We ran DFT (r2SCAN) on the (100) facet of cubic sodium tungstate [Fd-3m, #227] and found that its ionization potential is 6.70 eV. When the (0001) surface of SrNi4O8 [R-3m] is calculated with DFT (r2SCAN), the ionization potential is 2.23 eV. When the (311) facet of orthorhombic BaSeF [Cmce, #64] is calculated with r²SCAN+rVV10, the ionization potential is 3.97 eV. We ran DFT (r2SCAN) on the (111) facet of fluorite cadmium fluoride and found that its ionization potential is 8.60 eV. In the lab, CdF2 (Fm-3m) shows an ionisation energy of 11.7 eV (photoemission threshold, UPS).